Simulation summary

| Compound | Symmetry | System | Method | Result |
|---|---|---|---|---|
| Fe₃Co₂Pt₄Ni | No. 25 | (110) surface plane, t_film = 8.6 Å | HSE06 | density of states within about 0.2 eV of the Fermi level 0.297 states/eV per atom; spin polarisation near the Fermi level -36.71 %; largest spin moment on one atom 3.545 μB |
| ZrIrSi | - | (100)-oriented slab, thickness ≈ 13 Å, Ge substituted for the outermost Si | r2SCAN | density of states within about 0.2 eV of the Fermi level 0.615 states/eV per atom |
| WSnS₄ | No. 8 | 2D slab, 4 ML | rMS-RPBEl | density of states within about 0.2 eV of the Fermi level 0.286 states/eV per atom |
| NbPt₆Ni₂ | No. 12 | - | r2SCAN+rVV10 | density of states within about 0.2 eV of the Fermi level 0.908 states/eV per atom |
| CaTaN₂ | No. 166 | (11-20) surface plane, t_film = 9.4 Å | rev-vdW-DF2 | density of states within about 0.2 eV of the Fermi level 0.266 states/eV per atom |
| WMo | No. 227 | (111) surface plane, t_film = 3.6 Å | PBEsol | density of states within about 0.2 eV of the Fermi level 2.035 states/eV per atom |
| Al2VO5 | Cmcm | (001) surface, 14.3 Å film | r2SCAN+D3(BJ)-ATM | density of states within about 0.2 eV of the Fermi level 0.091 states/eV per atom; spin polarisation near the Fermi level 100 %; largest spin moment on one atom 0.907 μB |
| Ag₄Si | No. 114 | (001) surface plane, t_film = 8.6 Å | LDA | density of states within about 0.2 eV of the Fermi level 0.364 states/eV per atom |
| Mg₂Zn₃Al₂ | - | (010)-oriented slab, thickness ≈ 10 Å, indices referred to the ordered cell, Cd substituted for the outermost Mg | r2SCAN | density of states within about 0.2 eV of the Fermi level 0.418 states/eV per atom |
| La₆SbTe₃S₂ | No. 12 | (010) surface plane, t_film = 6.5 Å | BEEF-vdW | density of states within about 0.2 eV of the Fermi level 0.831 states/eV per atom |
| CuBi | Pmma | - | LDA | density of states within about 0.2 eV of the Fermi level 0.337 states/eV per atom |
| TaZn8 | I4/mmm | (100) surface, 12.3 Å film | WC | density of states within about 0.2 eV of the Fermi level 0.379 states/eV per atom |
| CoPt₃ | No. 221 | (111) surface plane, t_film = 8.8 Å | optB88-vdW | density of states within about 0.2 eV of the Fermi level 1.606 states/eV per atom; spin polarisation near the Fermi level -51.00 %; largest spin moment on one atom 2.000 μB |
| UB₁₂ (uranium dodecaboride) | No. 225 | (001) surface plane, t_film = 3.7 Å | r2SCAN+rVV10 | density of states within about 0.2 eV of the Fermi level 0.589 states/eV per atom |
| FeB-type hafnium monosilicide | No. 62 | (001) surface plane, t_film = 10.4 Å | r2SCAN+rVV10 | density of states within about 0.2 eV of the Fermi level 0.574 states/eV per atom |
| RhNi₄ | No. 139 | (101) surface plane, t_film = 10.0 Å | r2SCAN+rVV10 | density of states within about 0.2 eV of the Fermi level 1.029 states/eV per atom; spin polarisation near the Fermi level -63.03 %; largest spin moment on one atom 0.968 μB |
| Hf₃ZrIn₃ | No. 176 | (0001) surface plane, t_film = 7.5 Å | HISS | density of states within about 0.2 eV of the Fermi level 0.797 states/eV per atom |
| Fe2Pd3Ni | C2/m | (100) surface, 7.9 Å film | r2SCAN | density of states within about 0.2 eV of the Fermi level 0.614 states/eV per atom; spin polarisation near the Fermi level -53.48 %; largest spin moment on one atom 3.514 μB |
| V₃Mo₂Rh | No. 123 | (110) surface plane, t_film = 4.3 Å | WC | density of states within about 0.2 eV of the Fermi level 1.382 states/eV per atom |
| Ti2Al | Pnma | (001) surface, 12.6 Å film | r2SCAN+D3(BJ) | density of states within about 0.2 eV of the Fermi level 0.839 states/eV per atom |
| Cd₂SnGeAs₄ | No. 121 | - | r2SCAN+D3(BJ)-ATM | density of states within about 0.2 eV of the Fermi level 0.065 states/eV per atom |
| Ti₈Nb | No. 139 | - | r2SCAN | density of states within about 0.2 eV of the Fermi level 1.516 states/eV per atom |
| Sc₂AsS | No. 166 | - | PBEsol | density of states within about 0.2 eV of the Fermi level 0.375 states/eV per atom; mean Fermi velocity 6.133 10⁵ m/s; shear modulus (Hill average) 63.86 GPa; Young's modulus (Hill average) 157.6 GPa; elastic constant C11 178.4 GPa; elastic constant C12 50.08 GPa |
| VCrIrSi | No. 216 | (110) surface plane, t_film = 8.2 Å | PBEsol | density of states within about 0.2 eV of the Fermi level 0.769 states/eV per atom; spin polarisation near the Fermi level -35.31 %; largest spin moment on one atom 2.086 μB |